{"formula": "Ga2In2S3Te", "sg": "Cm", "xc": "SCAN+rVV10", "mean electron effective mass [m_e]": 0.18}
{"formula": "FeScBa2O6", "sg": "Fm-3m", "xc": "r²SCAN-L", "remark": "not the ground state; doubtful: the gap is so narrow that the bands may be inverted", "mean electron effective mass [m_e]": 0.86}
{"formula": "ZrSiC2", "sg": "P63mc", "xc": "PBEsol", "mean electron effective mass [m_e]": 0.21}
{"formula": "LiRb3Cs2F6", "sg": "C2", "xc": "r²SCAN+D4", "mean electron effective mass [m_e]": 0.57}
{"formula": "ordered Ga0.2Al0.8Sb", "sg": "I-4m2", "xc": "PBEsol", "mean electron effective mass [m_e]": 0.12}
{"formula": "AlAgMgTe3", "sg": "Cm", "xc": "r2SCAN", "mean electron effective mass [m_e]": 0.19}
{"formula": "HgMgSi2Sb4", "sg": "I-4", "xc": "r2SCAN", "mean electron effective mass [m_e]": 0.05}
{"formula": "MgLi2GeTe4", "sg": "I-4", "xc": "PBEsol", "remark": "doubtful", "mean electron effective mass [m_e]": 0.61}
{"formula": "Ga4ZnAs4S", "sg": "R3m", "xc": "r2SCAN", "mean electron effective mass [m_e]": 0.07}
{"formula": "CdPb4Te3Se2", "sg": "C2/m", "xc": "mBJ", "mean electron effective mass [m_e]": 0.21}
{"formula": "BiHgCsBr3Cl3", "sg": "P1", "xc": "PBEsol", "remark": "doubtful: it relaxed to a cell whose proportions differ from the given one's by over 8%", "mean electron effective mass [m_e]": 0.94}
{"formula": "Ba4SbTe2Cl", "sg": "I4/mmm", "xc": "HSE06", "remark": "doubtful", "mean electron effective mass [m_e]": 0.38}